DFT results

Calculations on Ge/Ni(111) (single adatom) with RPBE (remark: not checked against measurements) yield an adsorption energy relative to the free atom (negative = bound) of -4.085 eV. Calculations on an isolated iridium adatom on the (111) surface of aluminum subjected to 1.5% tensile biaxial strain with r2SCAN+rVV10 (remark: this method missed its lab check on metal adatoms; the adatom is metastable, as it's lower once it enters or rearranges the surface; it's partly embedded in the top layer) yield an adsorption energy relative to the free atom (negative = bound) of -6.913 eV. Calculations on an adsorbed Bi monomer on fully H-capped Si(111) (one H per topmost Si) with HSE06+D3(BJ)//r2SCAN+rVV10 (remark: the same calculation in r2SCAN+rVV10 missed its lab check on metal adatoms; it has partly or wholly broken a bond of the surface) yield an adsorption energy relative to the free atom (negative = bound) of -1.336 eV. Calculations on an isolated silver adatom on the (110) surface of copper subjected to 3% tensile biaxial strain with DFT-PBEsol (remark: the same calculation in r2SCAN+rVV10 missed its lab check on metal adatoms) yield an adsorption energy relative to the free atom (negative = bound) of -3.099 eV. With RPBE, we obtain for a single Mn adatom on W(110) under 1.5% of biaxial compression (remark: the same calculation in r2SCAN+rVV10 missed its lab check on metal adatoms) an adsorption energy relative to the free atom (negative = bound) of -3.078 eV.